Compound; Symmetry; System; lab value; Theory; Remark; Result
Ir3Cr; Pm-3m, No. 221; -; -; MS2; -; magnetic moment 0.3 μB/atom
VGaAg2Te4; I-4, No. 82; ε_[001] = +1%, uniaxial; -; BLYP; -; volume 34 Å³/atom
TaW6Mo; R-3m; -; -; optB88-vdW; -; density of states within about 0.2 eV of the Fermi level 0.407 states/eV per atom
manganese metal (Mn); Im-3m, No. 229; -; -; DFT-PBE; -; "density of states at the Fermi level 2.244 states/eV per atom; mean Fermi velocity 3.136 10⁵ m/s; energy relative to the fcc structure 77.47 meV/atom"
V3GeN; Cmcm; -; -; rev-vdW-DF2; -; density of states within about 0.2 eV of the Fermi level 0.772 states/eV per atom
CrTiN; P3m1, No. 156; -; -; PET-OMat-S (machine-learned potential); -; bulk modulus 193 GPa
wurtzite InN; P63mc; -; -; DFT-PBEsol; -; lowest optical phonon at the zone centre (negative if imaginary) 83.80 cm⁻¹
CoFe7; P-6m2, No. 187; -; -; MACE-MPA-0 (machine-learned potential); -; "elastic constant C44 28.16 GPa; Poisson's ratio (Hill average) 0.163; longitudinal speed of sound in a polycrystal 2.942 km/s; transverse speed of sound in a polycrystal 1.867 km/s; elastic Debye temperature 274.3 K"
ordered MnS0.5Te0.25Se0.25; P-6m2, No. 187; -; -; DFT-PBEsol; not the ground state; density 5.964 g/cm³
ordered Hf0.5Zr0.5SiO4; I-4m2, No. 119; +3% equibiaxial strain in (001); -; PBE0@PBE; -; theoretical smallest direct gap 7.918 eV
hexagonal-diamond Ge; P63/mmc; -3% biaxial strain in the (0001) plane; -; PBE+rVV10L; -; theoretical band gap 0.0 eV
ordered ZnS0.6Te0.4; R3m, No. 160; ε_[11-20] = -2%, uniaxial; -; DFT-PBEsol; -; "lattice constant c 49.14 Å; density 5.050 g/cm³; mean distance to the nearest neighbour 2.389 Å; shortest distance from Zn to its first shell of neighbours 2.297 Å; longest distance from Zn to its first shell of neighbours 2.622 Å; mean transverse strain 0.563 %"
Al6WNb; P4/mmm, No. 123; 4 GPa; -; DFT (r2SCAN); -; "lattice constant a 3.787 Å; lattice constant c 8.323 Å; density 6.102 g/cm³; mean distance to the nearest neighbour 2.678 Å; shortest distance from Al to its first shell of neighbours 2.678 Å; longest distance from Al to its first shell of neighbours 2.838 Å"
stannic oxide (SnO2); C2, No. 5; +2% equibiaxial strain in (001); SnO2 (P42/mnm): band gap = 3.5 eV (n-type electrode); PBE0@PBE; -; theoretical band gap 4.7 eV
InYN2; Cm, No. 8; -; -; DFT-PBEsol; -; electron effective mass 0.17 m_e
Zr4Se3Te5; Pm; -; -; rev-vdW-DF2; -; volume 29 Å³/atom